Q: What does MS2 give for an isolated sheet of Bi2O2ClBr (biaxially strained in-plane by -2%)?
A: The IP is 7.25 eV.

Task: estimate the rMS-RPBEl result for a (001)-oriented VGe surface (P2_13, cubic) (7.2-Å-thick slab).
Answer: mean density of states in a window of roughly ±0.2 eV centred on E_F 0.715 states/eV per atom

Q: What does DFT (r2SCAN) give for a (11-20)-oriented ordered Hg0.2Zn0.8Te surface (R3m, rhombohedral) (6.5-Å-thick slab)?
A: The IP is 5.40 eV.

Q: What does DFT (r2SCAN) give for the (100) surface of BaSnNb2O8 (C2/m) (9.0 Å film)?
A: The IP is 6.20 eV.

Q: What does HISS give for a neutral Zr-on-Hf antisite (site 2 of 2) in Hf3Zr2S8Te2 (P-3m1) (45-atom cell)?
A: The mean density of states in a window of roughly ±0.4 eV centred on E_F is 0.158 states/eV per atom.

Q: What does BEEF-vdW give for neutral interstitial H in Sc2Pd2Ge3 (P2_1/m, monoclinic) (cell size N_atoms = 28)?
A: The mean density of states in a window of roughly ±0.4 eV centred on E_F is 0.448 states/eV per atom.

Q: What does DFT (r2SCAN) give for In substituting for Ga (site 3 of 4) in Ga3PSb2 (R3) (1 in 24)?
A: The a-axis length is 7.225 Å, the length of lattice vector c is 20.69 Å, the average of the 4 shortest interatomic distances from the doping site is 2.692 Å and the atomic volume change ΔΩ/Ω_0 is 1.023 %.

Task: estimate the optPBE-vdW result for a (100)-oriented Mg2Cd3Se2Te3 surface (I-4m2, tetragonal) (8.9-Å-thick slab).
Answer: theoretical bandgap 1.54 eV

Q: What does r2SCAN+rVV10 give for a (110)-oriented Mn2Fe3Pt2Ni3 surface (P4mm, tetragonal) (5.5-Å-thick slab) (remark: not the ground state)?
A: The electron work function is 4.71 eV.

Task: estimate the hybrid DFT (HSE06) result for a neutral Y-on-Ba antisite in BaYAgSSe2 (Cmcm) (36-atom cell).
Answer: theoretical largest energy gap near the Fermi level 2.045 eV and theoretical energy gap between occupied and unoccupied states 0.000 eV

Task: estimate the DFT (PBEsol) result for a (010)-oriented La3Co2Ni4 surface (C2/m, monoclinic) (4.0-Å-thick slab).
Answer: mean density of states in a window of roughly ±0.2 eV centred on E_F 1.099 states/eV per atom, spin polarization near the Fermi level -57.03 % and largest single-site spin moment (m_max) 1.197 μB

Task: estimate the optB88-vdW result for Hf2TiGe2 (P4/mbm, tetragonal).
Answer: enthalpy of formation -0.61 eV per atom